Q: What does DFT-r2SCAN give for CaC2 (I4/mmm)?
A: The density is 2.23 g/cm³, the energy above competing phases is 94 meV/atom and the cohesive energy is 5.91 eV/atom.
In the lab, it shows a density of 2.22 g/cm³ (specific gravity).

Task: estimate the r2SCAN+U result for sodium trivanadate (NaV3O8) (No. 13).
Answer: density 3.85 g/cm³ and energy above competing phases 31 meV/atom

Task: estimate the DFT-r2SCAN result for terbium niobate (TbNbO4) (No. 15).
Answer: density 7.04 g/cm³ and energy above competing phases -116 meV/atom

Task: estimate the DFT-r2SCAN result for ThHo2AsSe2 (No. 71).
Answer: density 8.94 g/cm³, energy above competing phases 27 meV/atom and states at Fermi level 0.51 per eV per atom

Q: What does DFT-PBE give for LaSeI (No. 14)?
A: The density is 5.38 g/cm³, the energy above competing phases is -3 meV/atom and the cohesive energy is 4.55 eV/atom.

Q: What does DFT-PBE give for Cs2Cd3Se4 (cesium cadmium selenide) (No. 72)?
A: The density is 4.95 g/cm³ and the cohesive energy is 2.46 eV/atom.

Q: What does DFT-r2SCAN give for Na2Li3AuS3 (Cccm)?
A: The density is 3.53 g/cm³, the energy above competing phases is 41 meV/atom and the cohesive energy is 3.33 eV/atom.

Task: estimate the BEEF-vdW result for CaBr2F8 (No. 124).
Answer: density 2.85 g/cm³

Q: What does DFT-PBE give for MgNiMnF6 (magnesium nickel manganese fluoride) (No. 12)?
A: The density is 3.83 g/cm³, the energy above competing phases is 35 meV/atom and the cohesive energy is 4.41 eV/atom.

Q: What does DFT-PBE give for the Mn-Pd-Sn compound Mn2PdSn (No. 216)?
A: The density is 8.63 g/cm³, the energy above competing phases is 181 meV/atom, the cohesive energy is 3.76 eV/atom and the states at Fermi level is 0.74 per eV per atom.

Task: estimate the DFT-r2SCAN result for Co6Mn3Ge2Si (No. 164).
Answer: density 8.49 g/cm³, energy above competing phases 2 meV/atom, cohesive energy 4.55 eV/atom and states at Fermi level 0.29 per eV per atom

Q: What does DFT-r2SCAN give for BeW2O7 (beryllium tungsten oxide) (No. 146)?
A: The density is 4.83 g/cm³, the energy above competing phases is 45 meV/atom and the cohesive energy is 6.36 eV/atom.

Task: estimate the r2SCAN+U result for FeCrO3 (C2/m).
Answer: density 4.79 g/cm³ and energy above competing phases 38 meV/atom
Experimentally, FeCrO3 (R-3c) has a density of 5 g/cm³.

Q: What does r2SCAN+rVV10 give for ordered SrMg0.5Hg1.5Bi2 (No. 156)?
A: The density is 8.45 g/cm³, the energy above competing phases is 88 meV/atom, the cohesive energy is 2.24 eV/atom and the states at Fermi level is 0.09 per eV per atom.

Q: What does DFT-PBE give for NaCrO3 (C2/c)?
A: The density is 2.92 g/cm³, the energy above competing phases is 54 meV/atom and the cohesive energy is 4.81 eV/atom.

Q: What does DFT-r2SCAN give for the La-Mg-Ni compound LaMg2Ni9 (No. 166)?
A: The density is 7.39 g/cm³, the energy above competing phases is 5 meV/atom, the cohesive energy is 4.30 eV/atom and the states at Fermi level is 0.67 per eV per atom.
In experiments on it, the density is 7.11 g/cm³.

Q: What does DFT-PBE give for La3Ti2N6 (lanthanum titanium nitride) (No. 139)?
A: The density is 6.15 g/cm³, the energy above competing phases is -61 meV/atom, the cohesive energy is 6.38 eV/atom and the states at Fermi level is 0.27 per eV per atom.

Task: estimate the r2SCAN+rVV10 result for TaBO (No. 164).
Answer: density 10.81 g/cm³, energy above competing phases 299 meV/atom, cohesive energy 7.48 eV/atom and states at Fermi level 0.20 per eV per atom

Q: What does r2SCAN+rVV10 give for TiSnSe3 (titanium tin selenide) (No. 62)?
A: The density is 5.45 g/cm³, the energy above competing phases is 15 meV/atom and the cohesive energy is 4.26 eV/atom.

Task: estimate the DFT-PBE result for K2Ca(CO3)2 (R-3m).
Answer: density 2.49 g/cm³, energy above competing phases -15 meV/atom and cohesive energy 5.48 eV/atom
In the lab, it shows a density of 2.61 g/cm³ (buetschliite).

Q: What does DFT-r2SCAN give for Na2Cu2ZnSe3 (sodium copper zinc selenide) (No. 186)?
A: The density is 4.84 g/cm³, the energy above competing phases is 37 meV/atom and the cohesive energy is 3.13 eV/atom.

Task: estimate the DFT-r2SCAN result for Na2H(BH4) (I-42d).
Answer: density 1.17 g/cm³, energy above competing phases 32 meV/atom and cohesive energy 2.83 eV/atom

Task: estimate the DFT-r2SCAN result for Na2MgC2O6 (No. 148).
Answer: density 2.77 g/cm³, energy above competing phases -10 meV/atom and cohesive energy 5.32 eV/atom
Experimentally, it has a density of 2.729 g/cm³ (288 K).

Q: What does DFT-r2SCAN give for the Gd-Pt-Cu-Zn compound GdPtCu3Zn (No. 187)?
A: The density is 10.64 g/cm³, the energy above competing phases is 68 meV/atom, the cohesive energy is 4.23 eV/atom and the states at Fermi level is 0.39 per eV per atom.

Task: estimate the r2SCAN+rVV10 result for Ni2ZrS4 (nickel zirconium sulfide) (No. 12).
Answer: density 4.57 g/cm³ and cohesive energy 5.01 eV/atom

Task: estimate the DFT-r2SCAN result for the Tb-Ga compound TbGa2 (No. 191).
Answer: density 7.93 g/cm³, energy above competing phases -81 meV/atom and states at Fermi level 0.36 per eV per atom

Q: What does DFT-r2SCAN give for the Ta-Rh-Pt compound TaRhPt2 (No. 63)?
A: The density is 18.45 g/cm³, the energy above competing phases is -24 meV/atom, the cohesive energy is 6.94 eV/atom and the states at Fermi level is 0.17 per eV per atom.

Task: estimate the r2SCAN+rVV10 result for Sc3PS3 (No. 221).
Answer: density 3.12 g/cm³, cohesive energy 5.59 eV/atom and states at Fermi level 0.043 per eV per atom

Task: estimate the r2SCAN+U result for molybdenum trioxide (MoO3) (No. 100) (non-spin-polarized).
Answer: density 4.38 g/cm³
As measured, MoO3 (Pnma) has a density of 4.696 g/cm³ (299 K).

Task: estimate the DFT-r2SCAN result for Bi2K3O2F5 (No. 129).
Answer: density 5.49 g/cm³, energy above competing phases 8 meV/atom and cohesive energy 3.86 eV/atom

Q: What does r2SCAN+U give for VIBr2 (P-1)?
A: The density is 4.28 g/cm³.

Task: estimate the r2SCAN+rVV10 result for Rb2CuRhI6 (Fm-3m).
Answer: density 5.40 g/cm³, energy above competing phases 97 meV/atom and cohesive energy 2.80 eV/atom